Crystal & System & Theory & Remark & Result \\
\hline
Cu native-oxide surrogate, Cu₂O(100) with 5.6 bridging OH per square nanometer & reaction [C4H9O3P]H* + Ru(EtCp)2 → [C4H9O3P]Ru(EtCp)* + EtCpH (Ru(EtCp)2 = bis(ethylcyclopentadienyl)ruthenium) at a full inhibitor layer of butylphosphonic acid (bound by BuPO3H2 + OH* → PC4H10O3* + H2O; 5.6 per nm²), 1.43 nm² cell, gas at 10 Pa & transition-state theory on optB88-vdW//r2SCAN+rVV10 & not checked against measurements; a surface atom is drawn up, over an unknown barrier; crowded by its periodic images; from a constrained structure, not a true saddle; the final products' energy is unknown; with estimated vibrations & log10 of the net rate per site in s⁻¹, ignoring competing reactions (150 °C) -91.3; log10 of the net rate per site in s⁻¹, ignoring competing reactions (250 °C) -73.9; log10 of the net rate per site in s⁻¹, ignoring competing reactions (350 °C) -62.1 \\
bare C54-TiSi2(001) & reaction MoO2Cl2 → MoOCl* + O* + Cl* (in which further bonds part too), 1.57 nm² cell, gas at 10 Pa & transition-state theory on r2SCAN+rVV10 & this method missed its lab check on sticking probabilities; a lower path may exist; other bonds change too; the slab has a lower form; with estimated vibrations & log10 of the net rate per site in s⁻¹, ignoring competing reactions (150 °C) 4.3; log10 of the net rate per site in s⁻¹, ignoring competing reactions (250 °C) 4.2; log10 of the net rate per site in s⁻¹, ignoring competing reactions (350 °C) 4.2; log10 of the net rate per site in s⁻¹, ignoring competing reactions (450 °C) 4.1 \\
bare Ru(0001) & reaction TiI4 → TiI3* + I*, 1.01 nm² cell, gas at 10 Pa & transition-state theory on r2SCAN+rVV10 & this method missed its lab check on sticking probabilities; a lower path may exist; other bonds change too & log10 of the net rate per site in s⁻¹, ignoring competing reactions (150 °C) 4.0; log10 of the net rate per site in s⁻¹, ignoring competing reactions (250 °C) 4.0; log10 of the net rate per site in s⁻¹, ignoring competing reactions (350 °C) 4.0; log10 of the net rate per site in s⁻¹, ignoring competing reactions (450 °C) 3.9 \\
a-SiO₂ slab with 4.1 surface OH per nm² & reaction ethanedithiol → C2H5S2* + H* (by S-H scission, opening one of the surface's Si-O bonds; ethanedithiol = 1,2-ethanedithiol), 1.45 nm² cell, gas at 10 Pa & transition-state theory on r2SCAN+rVV10 & this method missed its lab check on sticking probabilities; one patch of a glass that a learned potential made; the product can fall back, so it assumes a further step that takes 1 s; the slab has a lower form & log10 of the net rate per site in s⁻¹, ignoring competing reactions (150 °C) -9.1; log10 of the net rate per site in s⁻¹, ignoring competing reactions (250 °C) -10.0; log10 of the net rate per site in s⁻¹, ignoring competing reactions (350 °C) -10.6; log10 of the net rate per site in s⁻¹, ignoring competing reactions (450 °C) -10.9 \\
bare (110) face of tungsten & reaction [S]* + Mo(NtBu)2(NMe2)2 → NMe2* + [S]Mo(NtBu)2(NMe2)* (Mo(NtBu)2(NMe2)2 = bis(tert-butylimido)bis(dimethylamido)molybdenum) at a full inhibitor layer of butanethiol (bound by BuSH → C4H9* + S* + ½ H2; 2.7 per nm²), 1.48 nm² cell, gas at 10 Pa & transition-state theory on rev-vdW-DF2//r2SCAN+rVV10 & not checked against measurements; an unconfirmed saddle; the product can fall back, so it assumes a further step that takes 1 s; the separated products may be too high; with estimated vibrations & log10 of the net rate per site in s⁻¹, ignoring competing reactions (150 °C) -26.4; log10 of the net rate per site in s⁻¹, ignoring competing reactions (250 °C) -25.1; log10 of the net rate per site in s⁻¹, ignoring competing reactions (350 °C) -24.2 \\
a-Ta₂O₅ slab with 4.7 surface OH per nm² & reaction O-H* + Ru(C6H6)(chd) → O-Ru(chd)(C6H6·H)* (Ru(C6H6)(chd) = (benzene)(1,3-cyclohexadiene)ruthenium), 1.27 nm² cell, gas at 10 Pa & transition-state theory on HSE06-D3(BJ)//r2SCAN+rVV10 & r2SCAN+rVV10 missed its lab check on sticking probabilities; a lower path may exist; one patch of a glass that a learned potential made; the product can fall back, so it assumes a further step that takes 1 s; the slab has a lower form; with estimated vibrations & log10 of the net rate per site in s⁻¹, ignoring competing reactions (150 °C) -11.3; log10 of the net rate per site in s⁻¹, ignoring competing reactions (250 °C) -10.2; log10 of the net rate per site in s⁻¹, ignoring competing reactions (350 °C) -10.9; log10 of the net rate per site in s⁻¹, ignoring competing reactions (450 °C) -11.4 \\
amorphous Al2O3 with 7.2 OH per nm² & reaction O-H* + Mo(NtBu)2(NMe2)2 → O-Mo(NtBu)2(NMe2)* + HNMe2 (Mo(NtBu)2(NMe2)2 = bis(tert-butylimido)bis(dimethylamido)molybdenum) at a full inhibitor layer of bis(dimethylamino)dimethylsilane (bound by SiMe2(NMe2)2 + H* → SiC4H12N* + C2H7N; 1.8 per nm²), less one molecule per cell,, 1.11 nm² cell, gas at 10 Pa & transition-state theory on HSE06-D3(BJ)//r2SCAN+rVV10 & not checked against measurements; crowded by its periodic images; from a constrained structure, not a true saddle; one patch of a glass that a learned potential made; the slab has a lower form; the top may be a constrained point on the way into the layer; with estimated vibrations & log10 of the net rate per site in s⁻¹, ignoring competing reactions (150 °C) 3.1; log10 of the net rate per site in s⁻¹, ignoring competing reactions (250 °C) 1.8; log10 of the net rate per site in s⁻¹, ignoring competing reactions (350 °C) 1.0 \\
amorphous HfO2 with 6.7 OH per nm² & reaction PhCOOH → C7H5O2* + H* (by O-H scission; PhCOOH = benzoic acid), 1.19 nm² cell, gas at 10 Pa & transition-state theory on rev-vdW-DF2//r2SCAN+rVV10 & this method missed its lab check on sticking probabilities; no saddle was found; one patch of a glass that a learned potential made; other bonds change too; the product can fall back, so it assumes a further step that takes 1 s & log10 of the net rate per site in s⁻¹, ignoring competing reactions (150 °C) -1.0; log10 of the net rate per site in s⁻¹, ignoring competing reactions (250 °C) -1.6; log10 of the net rate per site in s⁻¹, ignoring competing reactions (350 °C) -3.6; log10 of the net rate per site in s⁻¹, ignoring competing reactions (450 °C) -5.1 \\
amorphous Si3N4 with 4.3 F and 4.3 NH per nm² & reaction BuSH → SBu* + H* (by S-H scission, opening one of the surface's Si-N bonds; BuSH = butanethiol), 1.16 nm² cell, gas at 10 Pa & transition-state theory on HSE06-D3(BJ)//r2SCAN+rVV10 & r2SCAN+rVV10 missed its lab check on sticking probabilities; its edge-sharing tetrahedra may be unusually reactive; one patch of a glass that a learned potential made; the product can fall back, so it assumes a further step that takes 1 s; the slab has a lower form & log10 of the net rate per site in s⁻¹, ignoring competing reactions (150 °C) -6.7; log10 of the net rate per site in s⁻¹, ignoring competing reactions (250 °C) -8.0; log10 of the net rate per site in s⁻¹, ignoring competing reactions (350 °C) -8.8; log10 of the net rate per site in s⁻¹, ignoring competing reactions (450 °C) -9.4 \\
hydroxylated monoclinic ZrO2(-111), with 4.5 bridging OH per nm² & reaction O-[C3H9Si]* + MoO2Cl2 → O-MoO2Cl* + [C3H9Si]Cl at a full inhibitor layer of (dimethylamino)trimethylsilane (bound by SiMe3(NMe2) + H* → SiC3H9* + C2H7N; 3.0 per nm²), 1.33 nm² cell, gas at 10 Pa & transition-state theory on ωB97M-V//r2SCAN+rVV10 & not checked against measurements; from a constrained structure, not a true saddle; the top may be a constrained point on the way into the layer; with estimated vibrations & log10 of the net rate per site in s⁻¹, ignoring competing reactions (250 °C) -8.3; log10 of the net rate per site in s⁻¹, ignoring competing reactions (400 °C) -6.9; log10 of the net rate per site in s⁻¹, ignoring competing reactions (550 °C) -6.0 \\
bare (111) face of copper & reaction [C6H5S]* + Hf(NMe2)4 → NMe2* + [C6H5S]Hf(NMe2)3 (Hf(NMe2)4 = tetrakis(dimethylamido)hafnium) at a full inhibitor layer of benzenethiol (bound by PhSH → C6H5S* + ½ H2; 5.4 per nm²), 1.48 nm² cell, gas at 10 Pa & transition-state theory on rev-vdW-DF2//r2SCAN+rVV10 & not checked against measurements; a lower path may exist; an inhibitor lifts off the surface, over an unknown barrier; from a constrained structure, not a true saddle; the final products' energy is unknown; with estimated vibrations & log10 of the net rate per site in s⁻¹, ignoring competing reactions (150 °C) -127.8; log10 of the net rate per site in s⁻¹, ignoring competing reactions (250 °C) -104.4; log10 of the net rate per site in s⁻¹, ignoring competing reactions (350 °C) -88.5 \\
clean TiN(100) surface & reaction [C6H6N]* + Ru(PhEt)(Et-chd) → [C6H6N]Ru(PhEt)* + Et-chd (Ru(PhEt)(Et-chd) = (1-ethyl-1,4-cyclohexadiene)(ethylbenzene)ruthenium) at a full inhibitor layer of aniline (bound by aniline → C6H6N* + ½ H2; 4.5 per nm²), 1.78 nm² cell, gas at 10 Pa & transition-state theory on rev-vdW-DF2//r2SCAN+rVV10 & not checked against measurements; from a constrained structure, not a true saddle; its electronic state is in doubt; the final products' energy is unknown; with estimated vibrations & log10 of the net rate per site in s⁻¹, ignoring competing reactions (150 °C) -73.3; log10 of the net rate per site in s⁻¹, ignoring competing reactions (250 °C) -59.5; log10 of the net rate per site in s⁻¹, ignoring competing reactions (350 °C) -50.2 \\
a-TiO₂ slab with 4.1 surface OH per nm² & reaction Ru(C6H6)(chd) → Ru(C6H6)* + chd (Ru(C6H6)(chd) = (benzene)(1,3-cyclohexadiene)ruthenium), 1.46 nm² cell, gas at 10 Pa & transition-state theory on r2SCAN+rVV10 & this method missed its lab check on sticking probabilities; a higher saddle may lie on the way; a lower path may exist; an upper limit; its electronic state is in doubt; one patch of a glass that a learned potential made; other bonds change too; with estimated vibrations & log10 of the net rate per site in s⁻¹, ignoring competing reactions (150 °C) -13.9; log10 of the net rate per site in s⁻¹, ignoring competing reactions (250 °C) -10.8; log10 of the net rate per site in s⁻¹, ignoring competing reactions (350 °C) -8.7; log10 of the net rate per site in s⁻¹, ignoring competing reactions (450 °C) -7.2 \\
bare (110) face of molybdenum & reaction SiMe3(NHSiMe3) → SiMe3* + NHSiMe3* (SiMe3(NHSiMe3) = hexamethyldisilazane), 1.12 nm² cell, gas at 10 Pa & transition-state theory on optB88-vdW//r2SCAN+rVV10 & r2SCAN+rVV10 missed its lab check on sticking probabilities; crowded by its periodic images; from a constrained structure, not a true saddle; the product can fall back, so it assumes a further step that takes 1 s; with estimated vibrations & log10 of the net rate per site in s⁻¹, ignoring competing reactions (150 °C) 4.3; log10 of the net rate per site in s⁻¹, ignoring competing reactions (250 °C) 4.2; log10 of the net rate per site in s⁻¹, ignoring competing reactions (350 °C) 2.3; log10 of the net rate per site in s⁻¹, ignoring competing reactions (450 °C) 0.0 \\
wurtzite CoO(0001) with 5.7 bridging OH per nm² (a model of native cobalt oxide) & reaction O-H* + Ru(tmm)(CO)3 → O-Ru(CO)3(tmm·H)* (Ru(tmm)(CO)3 = tricarbonyl(trimethylenemethane)ruthenium) at a full inhibitor layer of acetylacetone (enol) (bound by Hacac + OH* → C5H7O2* + H2O; 2.8 per nm²), 1.40 nm² cell, gas at 10 Pa & transition-state theory on r2SCAN+rVV10 & not checked against measurements; from a constrained structure, not a true saddle; other bonds change too; with estimated vibrations & log10 of the net rate per site in s⁻¹, ignoring competing reactions (150 °C) -22.2; log10 of the net rate per site in s⁻¹, ignoring competing reactions (250 °C) -18.1; log10 of the net rate per site in s⁻¹, ignoring competing reactions (350 °C) -15.3 \\
AlN(0001) with 3/4 ML NH₂ and 1/4 ML NH₃ on the top-layer Al atoms & reaction N-H* + MoO2Br2 → N-MoOBr2(OH)*, 1.00 nm² cell, gas at 10 Pa & transition-state theory on optB88-vdW//r2SCAN+rVV10 & r2SCAN+rVV10 missed its lab check on sticking probabilities; a lower path may exist; a proton moves first, over the path's highest saddle; includes a surface proton's move; other bonds change too; the polar slab has an unscreened field; the product can fall back, so it assumes a further step that takes 1 s; with estimated vibrations & log10 of the net rate per site in s⁻¹, ignoring competing reactions (150 °C) -3.7; log10 of the net rate per site in s⁻¹, ignoring competing reactions (250 °C) -5.8; log10 of the net rate per site in s⁻¹, ignoring competing reactions (350 °C) -7.2; log10 of the net rate per site in s⁻¹, ignoring competing reactions (450 °C) -8.2 \\